Calculated properties

AlY4Cl5 [C2/m] by r2SCAN+D3(BJ)-ATM → V/N 26.9 Å^3/atom
HfScTe4 [P2/m], atomically thin sheet, 3-layer by rMS-RPBEl → theoretical bandgap 0.00 eV
Y2GeCl2 [R-3m] by LDA (remark: doubtful: the gap is so narrow that the bands may be crossed or inverted) → theoretical lowest direct band-gap energy E_dir 0.481 eV
PtHfSi2 [Pmn21], (010) face, thickness t = 17.1 Å by r2SCAN+rVV10 → work function 3.91 eV
Bi2Te [P-3m1], Mn substituting for Bi (site 2 of 3), 1 in 24 by LDA (remark: doubtful: the moment doesn't fit the electron count, so bands are partly filled on this k-mesh) → M_tot per cell 4.665 Bohr magnetons, largest atomic spin magnetic moment 4.602 Bohr magnetons
Hg5S2Te3 [I-4m2], (100) face, thickness t = 8.9 Å by rMS-RPBEl (remark: doubtful: it includes the strain energy of another functional's geometry) → surface energy γ 0.01 J/m2
Ca2Cu4SiAs3 [P-4m2] by PBEsol → V/N 16.7 Å^3/atom
NiPSe3 [R-3], sheet, 1 layer by r2SCAN+D3(BJ) (remark: not the ground state) → energy of cleavage 0.32 J/m2
Sc2SiSe [Cmcm], (001) face, thickness t = 5.6 Å by r2SCAN+SOC → theoretical bandgap 0.00 eV
Ruddlesden-Popper Ba2SnO4 [I4/mmm], Sr substituting for Ba, 1 in 10 by r2SCAN → substitution energy 0.03 eV
CoNi2W [Ama2] by HSE06 → theoretical bandgap 0.00 eV
Al3CuY3Si2 [P-62m], (10-10) face, thickness t = 5.9 Å by r2SCAN → electronic density of states near the Fermi level (within about 0.2 eV) 0.262 states/eV per atom
Ag8Ca3 [Im-3m], Au atom occupying an Ag lattice site (AuAg) (6-fold site), on 1 of 32 sublattice sites by HSE06 → theoretical HOMO-LUMO gap 0.000 eV
Ir6NbTi5 [Immm], (010) face, thickness t = 10.5 Å by LDA (remark: doubtful: it includes the strain energy of another functional's geometry) → surface energy γ 3.62 J/m2
Zn4Mg6Ba [P-6m2], Cu atom occupying a Zn lattice site (CuZn) (8-fold site), on 1 of 12 sublattice sites by rVV10 (remark: doubtful: it includes the strain energy of another functional's geometry) → substitution energy 0.22 eV
Cu3Ti5 [Im-3m] by r2SCAN (remark: doubtful: the average over energy may be far from the value at the Fermi level itself, and can even change the other way) → electronic density of states near the Fermi level (within about 0.4 eV) 1.511 states/eV per atom
Ti3RhPt2, (110) film, about 8 Å thick ({110} on the underlying tetragonal axes) by r2SCAN → electronic density of states near the Fermi level (within about 0.2 eV) 1.123 states/eV per atom
V2InYO8 [I-4m2], Sn atom occupying a vanadium lattice site (Sn_V) (site 2 of 2), on 1 of 6 sublattice sites by r2SCAN → substitution energy 6.97 eV
Mo2Ti [Fd-3m], Mn atom occupying a Mo lattice site (MnMo), on 1 of 16 sublattice sites by SOGGA11 → substitution energy -0.19 eV
Ni2Co4Ir [R3m], (11-20) face, thickness t = 5.1 Å by PBEsol → theoretical bandgap 0.00 eV
Ni2Ba3O6 [I4/mmm], (101) face, thickness t = 3.8 Å by r2SCAN → theoretical bandgap 0.00 eV
TiSr5BaO8 [Immm], two solute atoms far from each other by rev-vdW-DF2+U (remark: doubtful: it includes the strain energy of another functional's geometry) → defect pairing energy (negative when pairing is favourable) -0.051 eV
In2GaP2As [I-4m2], (100) surface, 8.2 Å film by HSE06 → surface energy γ 0.63 J/m2
Ga2RhMg3 [Immm], (001) face, thickness t = 7.7 Å by BEEF-vdW → electronic density of states near the Fermi level (within about 0.2 eV) 0.523 states/eV per atom
Ba4Au3Zn [Pmm2], In substituting for Zn, 1 in 4 by HSE06 → substitution energy -0.43 eV
InTi2N [R-3m], (11-20) face, thickness t = 7.7 Å by r2SCAN → surface energy γ 1.79 J/m2
TlCl (thallous chloride) [Fm-3m], (001) face, thickness t = 15.8 Å by PBEsol → CBM depth below vacuum 2.96 eV
KAgCl3 [C2/c] by r2SCAN → V/N 27.8 Å^3/atom
Al4La3Ge2 [C2/m], Sn atom occupying a Ge lattice site (SnGe), on 1 of 6 sublattice sites by r2SCAN+SOC → electronic density of states near the Fermi level (within about 0.4 eV) 0.356 states/eV per atom
CaAgF3 [R3c] by HSE06 → theoretical bandgap 4.36 eV
IrFeO4 [I41md], Ga atom occupying a Fe lattice site (GaFe), on 1 of 4 sublattice sites by PBEsol (remark: doubtful) → substitution energy -0.89 eV
Zn2MgN2 [P-3m1] by r2SCAN → formation energy -0.32 eV per atom